## PdPt3Th4 (Pmm2)
r2SCAN results
Th 6d partial density of states at the Fermi level per eV per Th atom: 0.65
Th 5f partial density of states at the Fermi level per eV per Th atom: 0.20
Pd 4d partial density of states at the Fermi level per eV per Pd atom: 0.099
Pt 5d partial density of states at the Fermi level per eV per Pt atom: 0.10

## GaLa4OSb (Cmcm)
r2SCAN+rVV10 results
La 5d partial density of states at the Fermi level per eV per La atom: 0.81
La 4f partial density of states at the Fermi level per eV per La atom: 0.10
Ga 4s partial density of states at the Fermi level per eV per Ga atom: 0.018
Ga 4p partial density of states at the Fermi level per eV per Ga atom: 0.58
Sb 5s partial density of states at the Fermi level per eV per Sb atom: 0.005
Sb 5p partial density of states at the Fermi level per eV per Sb atom: 0.079

## BMnOP (Pmc21)
r2SCAN results
Mn 3d partial density of states at the Fermi level per eV per Mn atom: 0.077
B 2p partial density of states at the Fermi level per eV per B atom: 0.017
P 3p partial density of states at the Fermi level per eV per P atom: 0.047
O 2p partial density of states at the Fermi level per eV per O atom: 0.018

## Ba6InRh (C2/m)
r2SCAN+rVV10 results
Ba 5d partial density of states at the Fermi level per eV per Ba atom: 0.63
Rh 4d partial density of states at the Fermi level per eV per Rh atom: 0.095
In 5s partial density of states at the Fermi level per eV per In atom: 0.024
In 5p partial density of states at the Fermi level per eV per In atom: 1.06

## K3Np2ZrS6 (C2/m)
r2SCAN+rVV10 results
Np 6d partial density of states at the Fermi level per eV per Np atom: 0.31
Np 5f partial density of states at the Fermi level per eV per Np atom: 0.36
Zr 4d partial density of states at the Fermi level per eV per Zr atom: 1.61
S 3p partial density of states at the Fermi level per eV per S atom: 0.060

## Al6FeGa2 (P-62m)
r2SCAN results
Fe 3d partial density of states at the Fermi level per eV per Fe atom: 0.41
Ga 4s partial density of states at the Fermi level per eV per Ga atom: 0.020
Ga 4p partial density of states at the Fermi level per eV per Ga atom: 0.16
Al 3p partial density of states at the Fermi level per eV per Al atom: 0.13

## AuCo2V2 (P4/mbm)
r2SCAN results
V 3d partial density of states at the Fermi level per eV per V atom: 1.12
Co 3d partial density of states at the Fermi level per eV per Co atom: 0.56
Au 5d partial density of states at the Fermi level per eV per Au atom: 0.21

## ScSe3Sn (Cmc21)
r2SCAN+rVV10 results
Sc 3d partial density of states at the Fermi level per eV per Sc atom: 0.12
Sn 5s partial density of states at the Fermi level per eV per Sn atom: 0.22
Sn 5p partial density of states at the Fermi level per eV per Sn atom: 0.099
Se 4p partial density of states at the Fermi level per eV per Se atom: 0.15

## FeNi3Pd4 (C2/m)
r2SCAN results
Fe 3d partial density of states at the Fermi level per eV per Fe atom: 0.52
Ni 3d partial density of states at the Fermi level per eV per Ni atom: 1.30
Pd 4d partial density of states at the Fermi level per eV per Pd atom: 0.50

## As3GeLa8Se4 (R-3m)
r2SCAN+rVV10 results
La 5d partial density of states at the Fermi level per eV per La atom: 0.53
La 4f partial density of states at the Fermi level per eV per La atom: 0.086
Ge 4s partial density of states at the Fermi level per eV per Ge atom: 0.001
Ge 4p partial density of states at the Fermi level per eV per Ge atom: 0.13
As 4s partial density of states at the Fermi level per eV per As atom: 0.001
As 4p partial density of states at the Fermi level per eV per As atom: 0.066

## Pt14RhV (P4/mmm)
r2SCAN results
V 3d partial density of states at the Fermi level per eV per V atom: 1.12
Rh 4d partial density of states at the Fermi level per eV per Rh atom: 2.08
Pt 5d partial density of states at the Fermi level per eV per Pt atom: 1.19

## CoFe6Rh5 (Immm)
r2SCAN results
Fe 3d partial density of states at the Fermi level per eV per Fe atom: 1.17
Co 3d partial density of states at the Fermi level per eV per Co atom: 0.17
Rh 4d partial density of states at the Fermi level per eV per Rh atom: 0.29

## Al3C3Mn4Y2 (C2/c)
r2SCAN results
Y 4d partial density of states at the Fermi level per eV per Y atom: 0.46
Mn 3d partial density of states at the Fermi level per eV per Mn atom: 0.76
Al 3p partial density of states at the Fermi level per eV per Al atom: 0.23
C 2p partial density of states at the Fermi level per eV per C atom: 0.24

## CaAu2In2 (P21/m)
r2SCAN results
Ca 3d partial density of states at the Fermi level per eV per Ca atom: 0.26
Au 5d partial density of states at the Fermi level per eV per Au atom: 0.065
In 5s partial density of states at the Fermi level per eV per In atom: 0.062
In 5p partial density of states at the Fermi level per eV per In atom: 0.37

## Fe6HfSn6 (P6/mmm)
r2SCAN results
Hf 5d partial density of states at the Fermi level per eV per Hf atom: 0.80
Fe 3d partial density of states at the Fermi level per eV per Fe atom: 0.27
Sn 5s partial density of states at the Fermi level per eV per Sn atom: 0.021
Sn 5p partial density of states at the Fermi level per eV per Sn atom: 0.088

## La4Bi2SbAs (P2/m)
r2SCAN+rVV10 results
La 5d partial density of states at the Fermi level per eV per La atom: 0.064
La 4f partial density of states at the Fermi level per eV per La atom: 0.017
Bi 6s partial density of states at the Fermi level per eV per Bi atom: 0.00
Bi 6p partial density of states at the Fermi level per eV per Bi atom: 0.073
Sb 5s partial density of states at the Fermi level per eV per Sb atom: 0.00
Sb 5p partial density of states at the Fermi level per eV per Sb atom: 0.050

## P3S2Sc6Se (C2/m)
r2SCAN results
Sc 3d partial density of states at the Fermi level per eV per Sc atom: 0.62
P 3p partial density of states at the Fermi level per eV per P atom: 0.058
Se 4p partial density of states at the Fermi level per eV per Se atom: 0.073
S 3p partial density of states at the Fermi level per eV per S atom: 0.063

## Ca2PdRh (P4/mmm)
r2SCAN results
Ca 3d partial density of states at the Fermi level per eV per Ca atom: 0.19
Rh 4d partial density of states at the Fermi level per eV per Rh atom: 0.34
Pd 4d partial density of states at the Fermi level per eV per Pd atom: 0.091

## Ag5CuSe4 (Immm)
r2SCAN results
Ag 4d partial density of states at the Fermi level per eV per Ag atom: 0.16
Cu 3d partial density of states at the Fermi level per eV per Cu atom: 0.29
Se 4p partial density of states at the Fermi level per eV per Se atom: 0.71

## La2NiRh3Si4 (P-4m2)
r2SCAN results
La 5d partial density of states at the Fermi level per eV per La atom: 0.75
La 4f partial density of states at the Fermi level per eV per La atom: 0.088
Ni 3d partial density of states at the Fermi level per eV per Ni atom: 0.79
Rh 4d partial density of states at the Fermi level per eV per Rh atom: 0.57
Si 3p partial density of states at the Fermi level per eV per Si atom: 0.46

## Br2I2LaSr (C2/c)
r2SCAN+rVV10 results
Sr 4d partial density of states at the Fermi level per eV per Sr atom: 0.016
La 5d partial density of states at the Fermi level per eV per La atom: 0.29
La 4f partial density of states at the Fermi level per eV per La atom: 0.22
I 5p partial density of states at the Fermi level per eV per I atom: 0.004
Br 4p partial density of states at the Fermi level per eV per Br atom: 0.003

## GaIr2Sn3Sr2 (Cm)
r2SCAN results
Sr 4d partial density of states at the Fermi level per eV per Sr atom: 0.39
Ir 5d partial density of states at the Fermi level per eV per Ir atom: 0.51
Ga 4s partial density of states at the Fermi level per eV per Ga atom: 0.048
Ga 4p partial density of states at the Fermi level per eV per Ga atom: 0.34
Sn 5s partial density of states at the Fermi level per eV per Sn atom: 0.043
Sn 5p partial density of states at the Fermi level per eV per Sn atom: 0.39

## Co7Hf (P4/mmm)
r2SCAN results
Hf 5d partial density of states at the Fermi level per eV per Hf atom: 0.24
Co 3d partial density of states at the Fermi level per eV per Co atom: 0.56

## La2Pt3AgZn4 (P-4m2)
r2SCAN results
La 5d partial density of states at the Fermi level per eV per La atom: 0.93
La 4f partial density of states at the Fermi level per eV per La atom: 0.12
Pt 5d partial density of states at the Fermi level per eV per Pt atom: 0.24
Ag 4d partial density of states at the Fermi level per eV per Ag atom: 0.075
Zn 3d partial density of states at the Fermi level per eV per Zn atom: 0.010

## Al4Ba2Ga3Sn (P-4m2)
r2SCAN results
Ba 5d partial density of states at the Fermi level per eV per Ba atom: 0.20
Ga 4s partial density of states at the Fermi level per eV per Ga atom: 0.034
Ga 4p partial density of states at the Fermi level per eV per Ga atom: 0.19
Al 3p partial density of states at the Fermi level per eV per Al atom: 0.16
Sn 5s partial density of states at the Fermi level per eV per Sn atom: 0.080
Sn 5p partial density of states at the Fermi level per eV per Sn atom: 0.19

## MoNb2W3 (Cmmm)
r2SCAN results
Nb 4d partial density of states at the Fermi level per eV per Nb atom: 0.34
W 5d partial density of states at the Fermi level per eV per W atom: 0.38
Mo 4d partial density of states at the Fermi level per eV per Mo atom: 0.27

## V3S2 (I4/mmm)
r2SCAN+rVV10 results
V 3d partial density of states at the Fermi level per eV per V atom: 0.82
S 3p partial density of states at the Fermi level per eV per S atom: 0.19

## InSn2Bi (Fm-3m)
r2SCAN+rVV10 results
In 5s partial density of states at the Fermi level per eV per In atom: 0.16
In 5p partial density of states at the Fermi level per eV per In atom: 0.52
Sn 5s partial density of states at the Fermi level per eV per Sn atom: 0.11
Sn 5p partial density of states at the Fermi level per eV per Sn atom: 0.61
Bi 6s partial density of states at the Fermi level per eV per Bi atom: 0.055
Bi 6p partial density of states at the Fermi level per eV per Bi atom: 0.58

## Ge3Ir4SnY2 (P-4m2)
r2SCAN results
Y 4d partial density of states at the Fermi level per eV per Y atom: 0.59
Ir 5d partial density of states at the Fermi level per eV per Ir atom: 0.41
Sn 5s partial density of states at the Fermi level per eV per Sn atom: 0.023
Sn 5p partial density of states at the Fermi level per eV per Sn atom: 0.37
Ge 4s partial density of states at the Fermi level per eV per Ge atom: 0.031
Ge 4p partial density of states at the Fermi level per eV per Ge atom: 0.29

## NbPt9Zr2 (P4/mmm)
r2SCAN results
Zr 4d partial density of states at the Fermi level per eV per Zr atom: 0.44
Nb 4d partial density of states at the Fermi level per eV per Nb atom: 2.24
Pt 5d partial density of states at the Fermi level per eV per Pt atom: 0.18

## Ca3Mg2Ag6 (Im-3m)
r2SCAN results
Ca 3d partial density of states at the Fermi level per eV per Ca atom: 0.48
Ag 4d partial density of states at the Fermi level per eV per Ag atom: 0.033

## O4RhTa (Cmmm)
r2SCAN results
Rh 4d partial density of states at the Fermi level per eV per Rh atom: 0.12
Ta 5d partial density of states at the Fermi level per eV per Ta atom: 0.024
O 2p partial density of states at the Fermi level per eV per O atom: 0.020